Calculated properties

| compound | system | theory | remark | result |
|---|---|---|---|---|
| OH-terminated amorphous SiO2 (4.1 OH nm⁻²) | reaction O-H* + Ru(EtCp)(NC4H4) → O-Ru(EtCp)* + pyrrole (Ru(EtCp)(NC4H4) = (ethylcyclopentadienyl)(pyrrolyl)ruthenium) at a full inhibitor layer of (dimethylamino)trimethylsilane (bound by SiMe3(NMe2) + H* → SiC3H9* + C2H7N; 2.8 per nm²), less one molecule per cell,, A = 1.45 nm² per cell | rev-vdW-DF2//r2SCAN+rVV10 | not checked against measurements; from a constrained structure, not a true saddle; one patch of a glass that a learned potential made; the slab has a lower form; the top may be a constrained point on the way into the layer | transition-state energy relative to the separated reactants 0.49 eV; activation energy from the adsorbed state 1.13 eV; ΔETS = ETS(with inhibitor) − ETS(without inhibitor), best site on each surface 0.90 eV |
| bare amorphous HfO2 | reaction [C6H5N]H* + Ru(EtCp)2 → [C6H5N]Ru(EtCp)* + EtCpH (Ru(EtCp)2 = bis(ethylcyclopentadienyl)ruthenium) at a full inhibitor layer of aniline (bound by aniline → C6H6N* + H*; 1.7 per nm²), 1.19 nm² cell | HSE06-D3(BJ)//r2SCAN+rVV10 | not checked against measurements; one patch of a glass that a learned potential made | transition-state energy relative to the separated reactants 2.38 eV; adsorbed-product state energy with respect to the isolated reactants 1.51 eV; ΔE, separated reactants → separated products 2.12 eV |
| clean Cu(111) | reaction HfCp(NMe2)3 → Hf(C5H5)(NMe2)2* + NMe2* (HfCp(NMe2)3 = (cyclopentadienyl)tris(dimethylamido)hafnium) at a full inhibitor layer of isopropanol (bound by iPrOH → C3H7O* + ½ H2; 3.4 per nm²), less one molecule per cell,, A = 1.48 nm² per cell | r2SCAN+rVV10 | not checked against measurements; a lower path may exist; the inhibitors move aside, over an unknown barrier | transition-state energy relative to the separated reactants 1.36 eV; activation energy from the adsorbed state 2.46 eV; ΔETS = ETS(with inhibitor) − ETS(without inhibitor), best site on each surface 2.13 eV |
| bare cubic TaN(100), distorted | reaction butanal → C4H7O* + H* (by C-H scission, with the H going to the surface's N), 1.54 nm² cell | RPBE//r2SCAN+rVV10 | r2SCAN+rVV10 missed its lab check on barriers; its electronic state is in doubt; the ideal slab's distortion is peculiar to this cell | transition-state energy relative to the separated reactants 0.30 eV |
| OH-terminated amorphous Al2O3 (7.2 OH nm⁻²) | reaction O-H* + MoCl5 → O-MoCl4* + HCl at a full inhibitor layer of phenylphosphonic acid (bound by PhPO3H2 + OH* → PC6H6O3* + H2O; 3.6 per nm²), less one molecule per cell,, A = 1.11 nm² per cell | optB88-vdW//r2SCAN+rVV10 | not checked against measurements; one patch of a glass that a learned potential made; the slab has a lower form | transition-state energy relative to the separated reactants 0.05 eV; activation energy from the adsorbed state 1.25 eV; ΔETS = ETS(with inhibitor) − ETS(without inhibitor), best site on each surface 1.28 eV; adsorbed-product state energy with respect to the isolated reactants -0.12 eV; ΔE, separated reactants → separated products -0.63 eV |
| clean W(110) | reaction MoCl5 → MoCl4* + Cl* at a full inhibitor layer of 1,2-ethanedithiol (bound by ethanedithiol → C2H5S2* + ½ H2; 3.4 per nm²), less one molecule per cell,, A = 1.48 nm² per cell | optB88-vdW//r2SCAN+rVV10 | not checked against measurements; an unconfirmed saddle; other bonds change too; the inhibitors move aside, over an unknown barrier | transition-state energy relative to the separated reactants -5.11 eV; activation energy from the adsorbed state 0.07 eV; ΔETS = ETS(with inhibitor) − ETS(without inhibitor), best site on each surface 0.88 eV |
| (2×2) oxygen-covered Ru(0001) surface (¼ ML in threefold hcp sites) | reaction Ru(tmm)(CO)3 → Ru(tmm)(CO)2* + CO* (Ru(tmm)(CO)3 = tricarbonyl(trimethylenemethane)ruthenium) at a full inhibitor layer of (dimethylamino)trimethylsilane (bound by SiMe3(NMe2) → SiC3H9* + C2H6N*; 1.1 per nm²), less one molecule per cell,, A = 1.76 nm² per cell | rev-vdW-DF2//r2SCAN+rVV10 | not checked against measurements | transition-state energy relative to the separated reactants -2.18 eV; activation energy from the adsorbed state 0.34 eV; ΔETS = ETS(with inhibitor) − ETS(without inhibitor), best site on each surface 0.19 eV; adsorbed-product state energy with respect to the isolated reactants -2.74 eV |
| amorphous TiO2 with 4.1 OH per nm² | reaction [C5H7O2]* + TiCl4 → Cl* + [C5H7O2]TiCl3* at a full inhibitor layer of acetylacetone (enol) (bound by Hacac + OH* → C5H7O2* + H2O; 2.0 per nm²), less one molecule per cell,, 1.46 nm² cell | optB88-vdW//r2SCAN+rVV10 | not checked against measurements; from a constrained structure, not a true saddle; one patch of a glass that a learned potential made | transition-state energy relative to the separated reactants -0.34 eV; activation energy from the adsorbed state 0.62 eV |
| clean Rh(111) | reaction Hf(NMe2)4 → C8H23HfN4* + H* (by C-H scission; Hf(NMe2)4 = tetrakis(dimethylamido)hafnium) at a full inhibitor layer of butanethiol (bound by BuSH → C4H9S* + ½ H2; 7.0 per nm²), A = 0.99 nm² per cell | r2SCAN+rVV10 | not checked against measurements; a surface atom is drawn up, over an unknown barrier; from a constrained structure, not a true saddle; r2SCAN+rVV10's magnetism here may be an artefact | transition-state energy relative to the separated reactants 6.86 eV; activation energy from the adsorbed state 7.39 eV; ΔETS = ETS(with inhibitor) − ETS(without inhibitor), best site on each surface 10.49 eV |
| amorphous Si3N4 with 4.3×10¹⁴ cm⁻² NH2 and 4.3×10¹⁴ cm⁻² NH | reaction [C7H5O2]* + Hf(NMe2)4 → NMe2* + [C7H5O2]Hf(NMe2)3 (Hf(NMe2)4 = tetrakis(dimethylamido)hafnium) at a full inhibitor layer of benzoic acid (bound by PhCOOH + NH2* → C7H5O2* + NH3; 4.3 per nm²), A = 1.16 nm² per cell | HSE06-D3(BJ)//r2SCAN+rVV10 | not checked against measurements; from a constrained structure, not a true saddle; its edge-sharing tetrahedra may be unusually reactive; one patch of a glass that a learned potential made; the slab has a lower form | transition-state energy relative to the separated reactants 9.26 eV; activation energy from the adsorbed state 10.06 eV |
| bare TiN(100) | reaction Co(CO)3(NO) → Co(CO)2(NO)* + CO*, 1.16 nm² cell | RPBE//r2SCAN+rVV10 | r2SCAN+rVV10 missed its lab check on barriers; from a constrained structure, not a true saddle; its electronic state is in doubt | transition-state energy relative to the separated reactants 0.31 eV |
| disordered RuO2 layer on Ru(0001), with 3.8 OH per nm² (a model of ruthenium's native oxide) | reaction Ru(chd)(CO)3 → Ru(CO)3* + chd* (Ru(chd)(CO)3 = tricarbonyl(1,3-cyclohexadiene)ruthenium), 1.57 nm² cell | rev-vdW-DF2//r2SCAN+rVV10 | r2SCAN+rVV10 missed its lab check on barriers; its electronic state is in doubt; one patch of a glass that a learned potential made; the saddle may be that of another motion | transition-state energy relative to the separated reactants 0.86 eV |
| clean Mo(110) | reaction InCp → C5H4In* + H* (by C-H scission; InCp = (cyclopentadienyl)indium) at a full inhibitor layer of aniline (bound by aniline → C6H6N* + ½ H2; 2.6 per nm²), A = 1.54 nm² per cell | optB88-vdW//r2SCAN+rVV10 | not checked against measurements; an unconfirmed saddle; the inhibitors move aside, over an unknown barrier | transition-state energy relative to the separated reactants 1.28 eV; activation energy from the adsorbed state 1.91 eV; ΔETS = ETS(with inhibitor) − ETS(without inhibitor), best site on each surface 3.10 eV |
| wurtzite-structure (B4) CoO(0001) with 5.7 bridging OH per nm², standing in for the native oxide of cobalt | reaction O-H* + MoO2Cl2 → O-MoO2Cl* + HCl at a full inhibitor layer of aniline (bound by aniline + OH* → C6H6N* + H2O; 3.6 per nm²), A = 1.40 nm² per cell | HSE06-D3(BJ)//r2SCAN+rVV10 | not checked against measurements | transition-state energy relative to the separated reactants -1.17 eV; activation energy from the adsorbed state 0.76 eV; ΔETS = ETS(with inhibitor) − ETS(without inhibitor), best site on each surface 0.35 eV; adsorbed-product state energy with respect to the isolated reactants -1.69 eV; ΔE, separated reactants → separated products -1.23 eV |
| clean Co(0001) | reaction [C4H9S]* + CoCp(CO)2 → [C4H9S]Co(C5H5)(CO)* + CO (CoCp(CO)2 = dicarbonyl(cyclopentadienyl)cobalt) at a full inhibitor layer of butanethiol (bound by BuSH → C4H9S* + ½ H2; 6.1 per nm²), A = 1.47 nm² per cell | r2SCAN+rVV10 | not checked against measurements; from a constrained structure, not a true saddle | transition-state energy relative to the separated reactants 4.11 eV; activation energy from the adsorbed state 4.47 eV |